Calculated properties

formula	space group	system	theory	remark	specific surface energy [J/m2]
(130)-oriented Sc<sub>6</sub>GaS<sub>4</sub> surface	Cmcm	-	r2SCAN+rVV10	-	1.03
(10-11)-oriented GdPt<sub>2</sub>Sn surface	P6<sub>3</sub>/mmc	-	DFT (r2SCAN)	-	1.35
(111)-oriented Na<sub>4</sub>Ge<sub>2</sub>Te<sub>5</sub> surface	P-1	-	r2SCAN+rVV10	-	0.33
(10-1)-oriented PbS<sub>3</sub> surface	P2<sub>1</sub>/m	-	r2SCAN+rVV10	-	0.30
Ba3PbTe4	Pmmm	(010) surface	r2SCAN+rVV10	-	0.35
(0001)-oriented KGdS<sub>2</sub> surface	R-3m	-	DFT (r2SCAN)	-	0.56
(310)-oriented spinel Mg<sub>2</sub>GeO<sub>4</sub> surface	-	-	r2SCAN+rVV10	-	2.21
(101)-oriented Cu<sub>2</sub>MgGeSe<sub>4</sub> surface	I-4	-	DFT (r2SCAN)	-	0.45
(0001)-oriented C14 Laves phase KAu<sub>2</sub> surface	-	-	DFT (r2SCAN)	-	0.39
(310)-oriented Ag<sub>3</sub>TaS<sub>4</sub> surface	P-43m	-	DFT (r2SCAN)	may be polar	0.47
Li2CdGeO4	Pmn21	(120) surface	DFT (r2SCAN)	-	0.72
(113)-oriented Mo<sub>3</sub>NiB<sub>3</sub> surface	Cmcm	spin polarization neglected	DFT (r2SCAN)	-	3.06